Computed values

Within DFT-r2SCAN, the ordered Sr3In0.5Al0.5 (1 0 0) surface (I4/mmm, No. 139) (5.7 Å film) is found to have an average distance from each atom to its closest neighbor of 3.541 angstrom, a vertical distance between the film's topmost and bottommost nuclei of 2.984 angstrom and a minimum interatomic distance of 3.308 angstrom. S substituting for Se (next to 2 Ga and 2 In) in In3Ga3Se8 (R-3m) (1 in 16) was studied in DFT-PBEsol, where its ΔE_sub equals -0.14 eV. Within DFT-r2SCAN, neutral V_In (next to 3 N) in In3Ga3N4As2 (Cm, No. 8) (36-atom cell) is found to have an average outward movement of the atoms coordinating the defect site of 0.480 angstrom and a maximum host-atom displacement Δr_max of 0.849 angstrom. Within BEEF-vdW, Sc2BiTe (R-3m) is found to have an atomic volume of 27.0 Å³/atom.